Calculated properties

Crystal, Case, Theory, Remark, "Formation energy E_f with respect to gaseous CH4, H2O and H2 [eV]"
acac adsorbed on Al-terminated θ-CuAl2(001) precovered with 10.9 Al per nm², "1.83 nm² cell, acac: acetylacetonate", r2SCAN+rVV10//rev-vdW-DF2, "the same calculation in rev-vdW-DF2 missed its lab check on clean surfaces; the surface itself rearranges; the layer rearranges into a higher form than its reference, and a lower one may exist", 3.41
adsorbed CH3C(O)2CHC(CH)O on Rh(100), -, r2SCAN+rVV10//rev-vdW-DF2, the same calculation in rev-vdW-DF2 missed its lab check, 5.71